Calculated properties

CaAgAsO₄ (space group Cmcm, #63)
functional: DD-r2SCANH with spin-orbit coupling
difference between the lowest direct and fundamental band gaps (E_dir − Eg) in DD-r2SCANH: 0.91 eV

Cd₂P₃Cl (space group C2/c, #15)
functional: DD-r2SCANH with spin-orbit coupling
difference between the lowest direct and fundamental band gaps (E_dir − Eg) in DD-r2SCANH: 0.42 eV